Relaxed structures from a DFT study of V2AlC (P63/mmc); MAX-phase structure, in tension along [10-10]

They can include metastable forms, forms that only their symmetry keeps from distorting, and reference structures, such as a clean host or a free molecule. Many lattices were held, and may come from another functional.

The crystal (V2AlC), relaxed in r2SCAN with its tensile strain held at 1% and its other strains free:
{"group": "Cmcm", "cell": {"a": 2.88, "b": 5.046, "c": 13.08}, "sites": [["Al", "4c", 0, 0.3357, 0.75], ["C", "4a", 0, 0, 0], ["V", "8f", 0, 0.3328, 0.0856]]}

The crystal (V2AlC), relaxed in r2SCAN with its tensile strain held at 2.5% and its other strains free:
{"group": "Cmcm", "cell": {"a": 2.874, "b": 5.121, "c": 13.028}, "sites": [["Al", "4c", 0, 0.3389, 0.75], ["C", "4a", 0, 0, 0], ["V", "8f", 0, 0.3322, 0.0854]]}

The crystal (V2AlC), relaxed in r2SCAN with its tensile strain held at 5% and its other strains free:
{"group": "Cmcm", "cell": {"a": 2.865, "b": 5.246, "c": 12.939}, "sites": [["Al", "4c", 0, 0.343, 0.75], ["C", "4a", 0, 0, 0], ["V", "8f", 0, 0.332, 0.0851]]}

The crystal (V2AlC), relaxed in r2SCAN with its tensile strain held at 7.5% and its other strains free:
{"group": "Cmcm", "cell": {"a": 2.856, "b": 5.371, "c": 12.85}, "sites": [["Al", "4c", 0, 0.3456, 0.75], ["C", "4a", 0, 0, 0], ["V", "8f", 0, 0.3326, 0.0848]]}

The crystal (V2AlC), relaxed in r2SCAN with its tensile strain held at 10% and its other strains free:
{"group": "Cmcm", "cell": {"a": 2.852, "b": 5.496, "c": 12.742}, "sites": [["Al", "4c", 0, 0.3474, 0.75], ["C", "4a", 0, 0, 0], ["V", "8f", 0, 0.3341, 0.0845]]}

The crystal (V2AlC), relaxed in r2SCAN with its tensile strain held at 12.5% and its other strains free:
{"group": "Cmcm", "cell": {"a": 2.849, "b": 5.621, "c": 12.629}, "sites": [["Al", "4c", 0, 0.3478, 0.75], ["C", "4a", 0, 0, 0], ["V", "8f", 0, 0.3369, 0.0843]]}

The crystal (V2AlC), relaxed in r2SCAN with its tensile strain held at 15% and its other strains free:
{"group": "Cmcm", "cell": {"a": 2.846, "b": 5.746, "c": 12.512}, "sites": [["Al", "4c", 0, 0.347, 0.75], ["C", "4a", 0, 0, 0], ["V", "8f", 0, 0.3405, 0.0841]]}

The crystal (V2AlC), relaxed in r2SCAN with its tensile strain held at 17.5% and its other strains free:
{"group": "Cmcm", "cell": {"a": 2.84, "b": 5.871, "c": 12.426}, "sites": [["Al", "4c", 0, 0.3461, 0.75], ["C", "4a", 0, 0, 0], ["V", "8f", 0, 0.3431, 0.0839]]}

The crystal (V2AlC), relaxed in r2SCAN with its tensile strain held at 20% and its other strains free:
{"group": "Cmcm", "cell": {"a": 2.837, "b": 5.995, "c": 12.334}, "sites": [["Al", "4c", 0, 0.3446, 0.75], ["C", "4a", 0, 0, 0], ["V", "8f", 0, 0.3463, 0.0837]]}

The crystal (V2AlC), relaxed in r2SCAN with its tensile strain held at 22.5% and its other strains free:
{"group": "Cmcm", "cell": {"a": 2.832, "b": 6.12, "c": 12.242}, "sites": [["Al", "4c", 0, 0.3428, 0.75], ["C", "4a", 0, 0, 0], ["V", "8f", 0, 0.3477, 0.0835]]}

The crystal (V2AlC), relaxed in r2SCAN with its tensile strain held at 25% and its other strains free:
{"group": "Cmcm", "cell": {"a": 2.828, "b": 6.245, "c": 12.139}, "sites": [["Al", "4c", 0, 0.3412, 0.75], ["C", "4a", 0, 0, 0], ["V", "8f", 0, 0.3498, 0.0835]]}

The crystal (V2AlC), relaxed in r2SCAN with its tensile strain held at 30% and its other strains free:
{"group": "Cmcm", "cell": {"a": 2.826, "b": 6.495, "c": 11.92}, "sites": [["Al", "4c", 0, 0.3398, 0.75], ["C", "4a", 0, 0, 0], ["V", "8f", 0, 0.3528, 0.0835]]}

The crystal (V2AlC), relaxed in r2SCAN with its tensile strain held at 32.5% and its other strains free:
{"group": "Cmcm", "cell": {"a": 2.825, "b": 6.62, "c": 11.774}, "sites": [["Al", "4c", 0, 0.3395, 0.75], ["C", "4a", 0, 0, 0], ["V", "8f", 0, 0.3541, 0.0837]]}

The crystal (V2AlC), relaxed in r2SCAN with its tensile strain held at 27.5% and its other strains free:
{"group": "Cmcm", "cell": {"a": 2.827, "b": 6.37, "c": 12.028}, "sites": [["Al", "4c", 0, 0.3407, 0.75], ["C", "4a", 0, 0, 0], ["V", "8f", 0, 0.3515, 0.0835]]}

The crystal (V2AlC), relaxed in PBEsol with its tensile strain held at 1% and its other strains free:
{"group": "Cmcm", "cell": {"a": 2.875, "b": 5.036, "c": 12.994}, "sites": [["Al", "4c", 0, 0.3356, 0.75], ["C", "4a", 0, 0, 0], ["V", "8f", 0, 0.3328, 0.085]]}

The crystal (V2AlC), relaxed in PBEsol with its tensile strain held at 2.5% and its other strains free:
{"group": "Cmcm", "cell": {"a": 2.87, "b": 5.111, "c": 12.939}, "sites": [["Al", "4c", 0, 0.3387, 0.75], ["C", "4a", 0, 0, 0], ["V", "8f", 0, 0.3322, 0.0848]]}

The crystal (V2AlC), relaxed in PBEsol with its tensile strain held at 5% and its other strains free:
{"group": "Cmcm", "cell": {"a": 2.863, "b": 5.236, "c": 12.848}, "sites": [["Al", "4c", 0, 0.3429, 0.75], ["C", "4a", 0, 0, 0], ["V", "8f", 0, 0.3316, 0.0845]]}

The crystal (V2AlC), relaxed in PBEsol with its tensile strain held at 7.5% and its other strains free:
{"group": "Cmcm", "cell": {"a": 2.857, "b": 5.36, "c": 12.752}, "sites": [["Al", "4c", 0, 0.3456, 0.75], ["C", "4a", 0, 0, 0], ["V", "8f", 0, 0.3318, 0.0841]]}

The crystal (V2AlC), relaxed in PBEsol with its tensile strain held at 10% and its other strains free:
{"group": "Cmcm", "cell": {"a": 2.85, "b": 5.485, "c": 12.654}, "sites": [["Al", "4c", 0, 0.348, 0.75], ["C", "4a", 0, 0, 0], ["V", "8f", 0, 0.3326, 0.0839]]}

The crystal (V2AlC), relaxed in PBEsol with its tensile strain held at 12.5% and its other strains free:
{"group": "Cmcm", "cell": {"a": 2.848, "b": 5.61, "c": 12.539}, "sites": [["Al", "4c", 0, 0.1515, 0.25], ["C", "4b", 0, 0.5, 0], ["V", "8f", 0, 0.1658, 0.5836]]}

The crystal (V2AlC), relaxed in PBEsol with its tensile strain held at 15% and its other strains free:
{"group": "Cmcm", "cell": {"a": 2.847, "b": 5.734, "c": 12.418}, "sites": [["Al", "4c", 0, 0.3488, 0.75], ["C", "4a", 0, 0, 0], ["V", "8f", 0, 0.3365, 0.0833]]}

The crystal (V2AlC), relaxed in PBEsol with its tensile strain held at 17.5% and its other strains free:
{"group": "Cmcm", "cell": {"a": 2.845, "b": 5.859, "c": 12.306}, "sites": [["Al", "4c", 0, 0.1525, 0.25], ["C", "4b", 0, 0.5, 0], ["V", "8f", 0, 0.1606, 0.5829]]}

The crystal (V2AlC), relaxed in PBEsol with its tensile strain held at 20% and its other strains free:
{"group": "Cmcm", "cell": {"a": 2.835, "b": 5.984, "c": 12.233}, "sites": [["Al", "4c", 0, 0.1527, 0.25], ["C", "4b", 0, 0.5, 0], ["V", "8f", 0, 0.1578, 0.5826]]}

The crystal (V2AlC), relaxed in PBEsol with its tensile strain held at 22.5% and its other strains free:
{"group": "Cmcm", "cell": {"a": 2.828, "b": 6.108, "c": 12.143}, "sites": [["Al", "4c", 0, 0.3465, 0.75], ["C", "4a", 0, 0, 0], ["V", "8f", 0, 0.3447, 0.0827]]}

The crystal (V2AlC), relaxed in PBEsol with its tensile strain held at 27.5% and its other strains free:
{"group": "Cmcm", "cell": {"a": 2.819, "b": 6.358, "c": 11.924}, "sites": [["Al", "4c", 0, 0.1565, 0.25], ["C", "4b", 0, 0.5, 0], ["V", "8f", 0, 0.1517, 0.5826]]}

The crystal (V2AlC), relaxed in PBEsol with its tensile strain held at 30% and its other strains free:
{"group": "Cmcm", "cell": {"a": 2.818, "b": 6.482, "c": 11.802}, "sites": [["Al", "4c", 0, 0.3426, 0.75], ["C", "4a", 0, 0, 0], ["V", "8f", 0, 0.3501, 0.0826]]}

The crystal (V2AlC), relaxed in PBEsol with its tensile strain held at 32.5% and its other strains free:
{"group": "Cmcm", "cell": {"a": 2.818, "b": 6.607, "c": 11.656}, "sites": [["Al", "4c", 0, 0.3424, 0.75], ["C", "4a", 0, 0, 0], ["V", "8f", 0, 0.3516, 0.0827]]}

The crystal (V2AlC), relaxed in PBEsol with its tensile strain held at 25% and its other strains free:
{"group": "Cmcm", "cell": {"a": 2.823, "b": 6.233, "c": 12.036}, "sites": [["Al", "4c", 0, 0.3448, 0.75], ["C", "4a", 0, 0, 0], ["V", "8f", 0, 0.3466, 0.0827]]}

The crystal (V2AlC), relaxed in RPBE with its tensile strain held at 1% and its other strains free:
{"group": "Cmcm", "cell": {"a": 2.919, "b": 5.112, "c": 13.19}, "sites": [["Al", "4c", 0, 0.3355, 0.75], ["C", "4a", 0, 0, 0], ["V", "8f", 0, 0.3329, 0.0848]]}

The crystal (V2AlC), relaxed in RPBE with its tensile strain held at 2.5% and its other strains free:
{"group": "Cmcm", "cell": {"a": 2.914, "b": 5.188, "c": 13.134}, "sites": [["Al", "4c", 0, 0.3382, 0.75], ["C", "4a", 0, 0, 0], ["V", "8f", 0, 0.3324, 0.0846]]}

The crystal (V2AlC), relaxed in RPBE with its tensile strain held at 5% and its other strains free:
{"group": "Cmcm", "cell": {"a": 2.907, "b": 5.315, "c": 13.044}, "sites": [["Al", "4c", 0, 0.3417, 0.75], ["C", "4a", 0, 0, 0], ["V", "8f", 0, 0.332, 0.0842]]}

The crystal (V2AlC), relaxed in RPBE with its tensile strain held at 7.5% and its other strains free:
{"group": "Cmcm", "cell": {"a": 2.9, "b": 5.442, "c": 12.952}, "sites": [["Al", "4c", 0, 0.3443, 0.75], ["C", "4a", 0, 0, 0], ["V", "8f", 0, 0.3325, 0.0839]]}

The crystal (V2AlC), relaxed in RPBE with its tensile strain held at 10% and its other strains free:
{"group": "Cmcm", "cell": {"a": 2.894, "b": 5.568, "c": 12.853}, "sites": [["Al", "4c", 0, 0.1539, 0.25], ["C", "4b", 0, 0.5, 0], ["V", "8f", 0, 0.1662, 0.5836]]}

The crystal (V2AlC), relaxed in RPBE with its tensile strain held at 12.5% and its other strains free:
{"group": "Cmcm", "cell": {"a": 2.891, "b": 5.695, "c": 12.742}, "sites": [["Al", "4c", 0, 0.3462, 0.75], ["C", "4a", 0, 0, 0], ["V", "8f", 0, 0.3359, 0.0833]]}

The crystal (V2AlC), relaxed in RPBE with its tensile strain held at 15% and its other strains free:
{"group": "Cmcm", "cell": {"a": 2.89, "b": 5.821, "c": 12.625}, "sites": [["Al", "4c", 0, 0.3458, 0.75], ["C", "4a", 0, 0, 0], ["V", "8f", 0, 0.3388, 0.0829]]}

The crystal (V2AlC), relaxed in RPBE with its tensile strain held at 17.5% and its other strains free:
{"group": "Cmcm", "cell": {"a": 2.881, "b": 5.948, "c": 12.547}, "sites": [["Al", "4c", 0, 0.3446, 0.75], ["C", "4a", 0, 0, 0], ["V", "8f", 0, 0.3418, 0.0827]]}

The crystal (V2AlC), relaxed in RPBE with its tensile strain held at 20% and its other strains free:
{"group": "Cmcm", "cell": {"a": 2.873, "b": 6.074, "c": 12.465}, "sites": [["Al", "4c", 0, 0.3426, 0.75], ["C", "4a", 0, 0, 0], ["V", "8f", 0, 0.3452, 0.0827]]}

The crystal (V2AlC), relaxed in RPBE with its tensile strain held at 22.5% and its other strains free:
{"group": "Cmcm", "cell": {"a": 2.867, "b": 6.201, "c": 12.377}, "sites": [["Al", "4c", 0, 0.1588, 0.25], ["C", "4b", 0, 0.5, 0], ["V", "8f", 0, 0.1522, 0.5827]]}

The crystal (V2AlC), relaxed in RPBE with its tensile strain held at 27.5% and its other strains free:
{"group": "Cmcm", "cell": {"a": 2.858, "b": 6.454, "c": 12.197}, "sites": [["Al", "4c", 0, 0.3377, 0.75], ["C", "4a", 0, 0, 0], ["V", "8f", 0, 0.3512, 0.0822]]}

The crystal (V2AlC), relaxed in RPBE with its tensile strain held at 30% and its other strains free:
{"group": "Cmcm", "cell": {"a": 2.856, "b": 6.58, "c": 12.094}, "sites": [["Al", "4c", 0, 0.3359, 0.75], ["C", "4a", 0, 0, 0], ["V", "8f", 0, 0.3527, 0.0821]]}

The crystal (V2AlC), relaxed in RPBE with its tensile strain held at 32.5% and its other strains free:
{"group": "Cmcm", "cell": {"a": 2.856, "b": 6.707, "c": 11.964}, "sites": [["Al", "4c", 0, 0.3358, 0.75], ["C", "4a", 0, 0, 0], ["V", "8f", 0, 0.3535, 0.0821]]}

The crystal (V2AlC), relaxed in RPBE with its tensile strain held at 25% and its other strains free:
{"group": "Cmcm", "cell": {"a": 2.863, "b": 6.327, "c": 12.286}, "sites": [["Al", "4c", 0, 0.3398, 0.75], ["C", "4a", 0, 0, 0], ["V", "8f", 0, 0.3493, 0.0824]]}
